First-principles data

r2SCAN run on D022 titanium trialuminide in I4/mmm, Ti-site vanadium, substitution level 1/9 finished: density of states within about 0.4 eV of the Fermi level = 0.405 states/eV per atom
HSE06 run on Pt3Bi2Se2 in I2_13, Pt-site Pb, substitution level 1/12 finished: density of states within about 0.4 eV of the Fermi level = 0.250 states/eV per atom
r2SCAN+SOC run on ScPt2Ga7 in I4/mmm, neutral Ga vacancy (4-fold site), 30-atom supercell finished: density of states within about 0.4 eV of the Fermi level = 0.316 states/eV per atom
HSE06 run on CaHfPd6 in P4/mmm finished: density of states within about 0.4 eV of the Fermi level = 0.271 states/eV per atom